Within LAK with a full core hole on r²SCAN geometries, an O atom (neighbours Zn at 2.03 Å (which has 5 O), In at 2.11 Å (5 O), In at 2.16 Å (6 O), In at 2.28 Å (7 O)) in amorphous In-Ga-Zn oxide (In:Ga:Zn = 10:1:1) (defect-free, quenched sample 6, 1 eV broadening, energy scale calibrated to ZnO's measured peak) (remark: not checked against measurements; a learned potential made the glass) is found to have a σ_peak (O K-edge absorption, 1st of 3 peaks) of 0.80 Mb, an O K-edge XAS peak cross-section (peak 2 of 3) of 0.79 Mb and an O K-edge XANES peak cross-section (peak 3 of 3) of 0.47 Mb. Within r²SCAN, B on C's site next to Cl on C's site in 4H-SiC [P63mc] (in its lowest form at each charge) (remark: not checked against measurements) is found to have a lowest principal elastic dipole moment at charge 0 (positive sign: defect expands the lattice) of 20.4 eV, an intermediate principal elastic dipole component, charge 0 (sign convention: positive = expansive) of 23.2 eV and a highest principal component of the elastic dipole tensor, P_max (charge state 0, positive for expansion of the host) of 27.6 eV. Within RPBE//rev-vdW-DF2, the decomposition of SiH2I2* to SiHI2* + H* over silicon-terminated tetragonal MoSi2(112) with preadsorbed fluorine (14.5 atoms/nm²) (slab area 1.24 × 10⁻¹⁴ cm² per cell) (remark: the layer has a lower arrangement that the search missed; the surface itself rearranges; the layer rearranges into a higher form than its reference, and a lower one may exist; may include a further rebuilding of the surface) is found to have an apparent activation energy relative to the gas-phase reactant of 2.36 eV. a lone Ni adatom on stepped Zr(0001) at the B step (triangular microfacet) was studied in RPBE (remark: the same calculation in r2SCAN+rVV10 missed its lab check on metal adatoms; the adatom is metastable, as it's lower once it enters or rearranges the surface; the program warned about an electronic state; the slab's magnetism may be an artefact), where its adatom adsorption energy at the lower step edge, referenced to the isolated atom (negative if bound) equals -4.739 eV. Within rev-vdW-DF2 on r²SCAN+rVV10 geometries, the reaction Sn-O + NH3 → Sn-NH2 + H-O of one molecule with one Sn-O bond in vitreous SnO2 (for one 2.05 Å Sn–O bond chosen for its low-energy transition state, attacked Sn coordinated by 5 O, leaving O by 3 Sn, Sn–O–Sn angles 106° and 126° to that bond) (remark: barely checked against measurements; a learned potential made the glass; other bonds change too; probably about 0.2 eV too low, to judge by coupled cluster on molecules; the search is unsure in glasses with a metal; the attacked bond doesn't fully break) is found to have an ETS (vs. free gas + empty glass) of 0.53 eV. Within harmonic transition-state theory on rev-vdW-DF2, HCOOH(ads) → COOH(ads) + H(ads) on Ru(0001) with 1.3 nm⁻² of preadsorbed 2,3-dimethylbutadiene (1.59 nm² cell, dmbd: 2,3-dimethylbutadiene) (remark: this method missed its lab check on clean surfaces' barriers) is found to have a log10 k_fwd (s⁻¹) at 200 °C of 10.5, a log10 k_fwd (s⁻¹) at 300 °C of 10.8, a log10 k_fwd (s⁻¹) at 400 °C of 11.1 and a log10 kb (s⁻¹ per site, unit coverages) at 300 °C of 2.2. Within r²SCAN+rVV10, the etch step (*Ge)SiH3 + H2O(g) → *GeH + SiH3(OH)(g) (H2O breaking the last Si-Ge back bond) on Ge(111), with one H on each top Ge atom (1.25 nm² cell) is found to have a Si-O distance at the transition state (a bond that the reaction forms) of 1.84 Å, a Ge-H distance at the transition state (a bond that the reaction forms) of 2.34 Å, a scissile O–H bond length in the transition structure of 1.00 Å and a scissile Si–Ge bond length in the transition structure of 2.96 Å. The reaction B-N + CH3OH → B-OCH3 + H-N of one molecule with one B-N bond in amorphous SiBCN with 8% H (modelled as Si28B24N54C8H10) (at one 1.44 Å bond picked as typical, with the attacked B bonded to 2 N and 1 C, and the leaving N to 2 B and 1 Si at angles of 117° and 121° to the bond) was studied in transition-state theory on r²SCAN+rVV10 (remark: not checked against measurements; the glass is a bond-switching model; other bonds change too; this glass's gap and easiest reactions may be those of defects; the attacked bond doesn't fully break; no tunnelling or back reaction), where its log10(k/s⁻¹) at 400 °C, with the molecule already next to the bond equals -1.1 and its log10(k/s⁻¹) at 900 °C, with the molecule already next to the bond equals 4.4. An ordered monolayer of the thiol C12H23F3S (R-SH → RS* + ½ H2, R = 12,12,12-trifluorododecyl) on pristine Rh(111) (molecular coverage 4.02 nm⁻², 1 per periodic cell) was studied in rev-vdW-DF2 (remark: this kind of calculation missed its lab check; such tilts were far too large), where its inclination of the molecular tails to the surface normal equals 45 degrees. Within HISS, an O vacancy near the interface of orthorhombic Hf0.5Zr0.5O2(100) on amorphous SiO2 (in orthorhombic Hf0.5Zr0.5O2, 0.3 Å from interface 2) (remark: one site in one model; the same calculation in HSE06 missed its lab check) is found to have a thermodynamic transition level (0/-1) with respect to the valence band maximum of orthorhombic Hf0.5Zr0.5O2 of 5.80 eV and a thermodynamic transition level (-1/-2) with respect to the valence band maximum of orthorhombic Hf0.5Zr0.5O2 of 6.24 eV. Within optB86b-vdW on r²SCAN geometries, vacancy-mediated bismuth diffusion in cubic RhAl (rhodium aluminide) [#221] (substitutional on the Al site, paired with V_Al) (remark: the same calculation in r2SCAN missed its lab check; an upper bound) is found to have an activation energy of diffusion at a fixed vacancy concentration of 1.27 eV. Within r²SCAN with half a core hole, an O atom (of a hydroxyl; neighbours Zn at 1.95 Å (which has 4 O), Zn at 1.97 Å (4 O), Zn at 2.03 Å (4 O); H at 1.028 Å; 1.03 Å from the defect) at interstitial H (charge +1; as a hydroxyl; nearest metals Zn at 2.3 Å, Zn at 2.4 Å, Zn at 2.6 Å, Zn at 2.6 Å and Zn at 2.6 Å) in amorphous In-Zn mixed oxide with a molar In-to-Zn ratio of 1:2 (remark: such values missed their lab check; a learned potential made the glass) is found to have a ΔE_onset (O K-edge XAS, relative to the same atom without the defect) of 2.25 eV and an O K-edge XAS centroid shift vs. the same atom in the defect-free structure of 1.70 eV. The recoil ejection of Mo from the surface of bare Mo(211) surface (out-of-plane outward kick to Mo, surface bonds 12 Mo-Mo, 1.05 Å below the highest atom, 0.97 nm² cell, T 0 K) was studied in r²SCAN molecular dynamics (remark: this method missed its lab check on differences between elements' cohesive energies; from the kinematics of one elastic head-on hit from behind, so not a sputtering threshold), where its E_min for He ions to deliver the threshold recoil equals 57.8 eV, its E_min for Ne ions to deliver the threshold recoil equals 15.5 eV, its E_min for Ar ions to deliver the threshold recoil equals 10.7 eV, its E_min for Kr ions to deliver the threshold recoil equals 8.93 eV, its E_min for Xe ions to deliver the threshold recoil equals 9.11 eV and its incident e⁻ energy at the onset of ejection by direct momentum transfer equals 300 keV. InSb (F-43m) with Si on 3.12% of the In sites (4.5×10²⁰ cm⁻³) (periodic array of neutral dopants, at the undoped r2SCAN+rVV10 lattice, no spin-orbit coupling) was studied in LAK on r²SCAN geometries (remark: not checked against measurements), where its Fermi velocity relative to that of the undoped band, corrected for supercell zone folding equals 1, its retained spectral weight (unfolded band, Fermi surface) equals 94 %, its Si band character at EF equals 6.4 % and its host band weight on the substitution site before doping (at the Fermi surface) equals 1.6 %. Within r²SCAN+rVV10, polar orthorhombic (Pca21) ZrO2 with La on 6.25% of the cation sites and compensating vacancies on 1.56% of the O sites ((001) film at -1% biaxial strain, one quasi-random Zr30La2O63 cell, uniform polarization reversal with oxygen crossing the cation planes, through Pbcm) is found to have a volume per cation at the transition state of 33.63 Å3 and a calculated VBM–CBM gap (at the transition state) of 3.78 eV. Within HSE06 on r²SCAN+rVV10 geometries, the non-polar Pbcn phase of Hf0.5Zr0.5O2 with 12.5% of the cations replaced by Ti (in-plane cell vectors of the polar phase's (001) plane scaled by -2% biaxial strain, own orientation of lowest energy, one special quasi-random Hf14Zr14Ti4O64 cell) (remark: not checked against measurements) is found to have a shift of the highest occupied level from its position in the polar Pca2_1 film, using anion alignment of -0.39 eV and a CBO with respect to the polar Pca21 film, aligned at the anions of 0.04 eV. Within r²SCAN ΔSCF on HSE06 geometries, a Si atom (bonded to 4 O at 1.62 to 1.63 Å; 4.4 Å from the defect's centre; 1.1 Å into the amorphous SiO2 from the Si/SiO2 interface at the channel's lower face) at interstitial H (charge -1; 0.6 Å into the amorphous SiO2 from the SiO2/HfO2 interface nearest the channel's lower face) in a stack of HfO2/SiO2 on Si(110) (remark: atoms' shifts narrowly missed their lab check; one small model of the interface; the frozen core made Si's shifts 12% too large in test molecules; includes this model's interface dipole) is found to have a Si 2p XPS chemical shift from the mean binding energy inside the defect-free silicon of 3.25 eV. the aqueous cleavage of the Si-O bond of Si(OSiH3)2(OH)-OH (a cluster model of SiO2) by HF with H3PO4 (3 further explicit waters, etchant at 1 mol/L, its parts already together, associative path) was studied in LC-ωPBE-D3(BJ)/SMD//B3LYP-D4 (remark: this method missed its lab check), where its Gibbs free energy barrier at 25 °C (largest rise from the reactants or any preceding minimum) equals 63.2 kJ mol⁻¹ and its log10 of the reaction rate per bond in 1/s from the Eyring equation at 25 °C with the preassociated etchant complex at 1 M equals 1.7. Within HSE06, oxygen-vacancy–fluorine complex near the interface of an amorphous HfO2 film on amorphous In3GaZn2O8 (0.5 Å into the a-In3GaZn2O8 from interface 1) (remark: one site in one model; a lower structure may be missing; not checked against measurements) is found to have a binding energy versus interstitial F 5.4 Å into amorphous In3GaZn2O8, positive if bound, p-type limit with EF at the a-In3GaZn2O8 VBM of 3.26 eV and a binding energy relative to interstitial F 5.4 Å into amorphous In3GaZn2O8, bound positive, midgap Fermi level of amorphous In3GaZn2O8 of 3.26 eV. Within PBEsol on HSE06 geometries, the titanium-hydrogen pair (Ti_Hf–H_i) in orthorhombic HfO2 (hafnia) [#29] (charge 0, spin 1/2, about C1 symmetry, nucleus: O with 1 Ti at 2.08 Å and 3 Hf at 2.12 to 2.22 Å, 2.08 Å from the atom with the most spin) (remark: the electron may be partly the host's own) is found to have an isotropic hyperfine parameter a for ¹⁷O of 3.35 MHz, a ¹⁷O dipolar hyperfine coupling T (A∥ = a_iso + 2T) of -2.49 MHz, a ¹⁷O quadrupole coupling constant of -0.95 MHz and a Voronoi atomic spin population ρ of 0.021 electrons. perovskite BaTiO3 with 1 La for Ba and 1 Sc for Ti in 8 formula units (one quasi-random cell, stress-free, space group R3m, pseudocubic axes a ≤ b ≤ c) was studied in PBEsol (remark: the same calculation in r2SCAN+rVV10 missed its lab check; the cell is polar, so this may be a frozen ferroelectric's response), where its soft-mode frequency ωs in the a direction equals 68 cm⁻¹, its soft-mode frequency (E ∥ b) equals 68 cm⁻¹, its soft-mode wavenumber along c equals 68 cm⁻¹, its soft-mode fraction of the ionic dielectric constant along a equals 0.15, its Δε_soft/ε_ion along b equals 0.15 and its soft-mode fraction of the ionic dielectric constant along c equals 0.15. Within r²SCAN, the tellurium-zinc pair (Te_P–Zn_Ga) in GaP (gallium phosphide) (in the q = 0 charge state) is found to have an avg. Bader charge (3 P sites, 2.9 Å from defect center) of -0.81 e, an avg. Bader charge (3 Ga sites, 3.3 Å from defect center) of 0.76 e, an avg. Bader charge (5 Ga sites, 4.0 Å from defect center) of 0.80 e and an avg. Bader charge (3 Ga sites, 4.7 Å from defect center) of 0.80 e. an unsupported (001) thin film of β-phase (C2/m) Ga2O3 with a thickness of 6 cation layers (orientation referred to a 12.2 Å × 3.0 Å × 5.8 Å cell, in-plane strain εxx = εyy = -2%, uncovered faces) was studied in r²SCAN+rVV10 (remark: not checked against measurements), where its ⟨dM–O⟩ for surface μ_4-O equals 2.05 Å and its average Bader charge of 4-fold coordinated surface O equals -1.30 e. Within PBEsol with a finer k-mesh on r²SCAN+rVV10 geometries, a shorted VN/BaTiO3/VN ferroelectric capacitor (tetragonal P4mm film, all layers (001)-oriented) (film of 16 cation layers with TiO2 bottom and BaO top terminations, rocksalt VN electrodes matched to the film in-plane lattice, sharp interfaces, monodomain) (remark: not checked against measurements) is found to have an energy of the up-polarized state relative to the down-polarized state of -0.05 J m⁻². MeOH adsorbed on α-quartz SiO2(0001) with 9.7 F per nm² (non-dissociative adsorption, θ = 0.70 nm⁻²) was studied in HSE06-D3//r²SCAN+rVV10 (remark: not checked against measurements), where its binding energy to the surface (negative if bound) equals -0.36 eV. Within r²SCAN-D4/SMD//B3LYP-D4, the aqueous cleavage of the Ge-O bond of GeF3-OSi(OH)3 (a cluster model of a silicate of Ge) by HF2⁻ (3 further explicit waters, etchant at 1 mol/L, associative path) (remark: this method missed its lab check; no saddle was found, so a constrained structure stands in for it) is found to have a Gibbs free energy difference ΔG at 25 °C of transition state 1 (Ge-F formation accompanied by H transfer) with respect to the sum of the isolated reactants of -3.0 kJ mol⁻¹. Within HSE06, the gallium-vacancy pair (Ga_Zn–V_Zn) in monoclinic InGaZnO4 (IGZO) [#10] (ordered cation arrangement, net magnetization 1 μB (q = +2), 0 μB (q = +1)) (remark: one charge is never the lowest (negative U); such barriers missed their lab check, and real ones can be far lower) is found to have a ΔEb for electron capture, q = +2 (classical, from potential energy curves along the configuration coordinate) of 0.03 eV, a ΔEb for e⁻ capture (Marcus), initial charge state +2 of 0.05 eV, a classical hole-capture energy barrier from the crossing of the configuration-coordinate curves, initial charge +1 of 0.02 eV and a hole capture barrier from Marcus theory (initial charge state +1) of 0.03 eV. Within r²SCAN, Si substituting for C near the interface of nitrided SiO2 with 4H-SiC(11-20) (in 4H-SiC, 3.8 Å from interface 2, site coordinated by 4 Si) (remark: one site in one model; the same calculation in HSE06 missed its lab check) is found to have an effective correlation energy U for defect charge q = +1 of 0.52 eV. Within r²SCAN, an O atom (bonded to 4 In at 2.10 to 2.27 Å) in amorphous In-Zn mixed oxide with a molar In-to-Zn ratio of 5:1 (melt-quench model no. 7, without defects) (remark: such values missed their lab check; a learned potential made the glass) is found to have a ¹⁷O quadrupole coupling constant (C_Q) of 1.95 MHz and an asymmetry parameter η of the electric field gradient tensor of 0.37. Interstitial carbon in orthorhombic TiSi (titanium monosilicide) [#62] was studied in r²SCAN (remark: not checked against measurements), where its ΔEf relative to the most stable C site (Si-rich limit set by E_f = 0 for a native defect) equals 0.14 eV. Within ωB97M-V/SMD//B3LYP-D4 with no outer waters, the aqueous-phase conversion of [Ge(C2O4)(OH)4]²⁻ to [Ge(C2O4)2(OH)2]²⁻ with uptake of one C2H2O4 and release of 2 H2O (ligand, in any protonation state: oxalate) (remark: not checked against measurements, and ωB97M-V/SMD's mean absolute error on binding constants is 9.3 log units) is found to have a log10(Keq) at T = 25 °C of 17.0 and a standard reaction free energy ΔG° at 25 °C of -97.0 kJ mol⁻¹. H3O⁺-promoted hydrolysis in water of the Al-O bond in Al(OH)2(H2O)-OSi(OH)3, a cluster model of aluminum silicate (hydrolysis in 1 M etchant with 3 extra explicit solvent waters) was studied in ωB97M-V/SMD//B3LYP-D4 (remark: this method missed its lab check; the metal has fewer neighbors than in many solids, so may react far more easily than its film; the metal may hold too few waters; ωB97M-V's barriers on metals are below measured ones; forms with a further bridge, which can be much lower, were left out), where its Gibbs free energy barrier at 25 °C (largest rise from the reactants or any preceding minimum) equals 47.9 kJ mol⁻¹ and its lg(k/s⁻¹) per bond from Eyring theory at 25 °C and c(etchant) = 1 mol/L equals 4.4.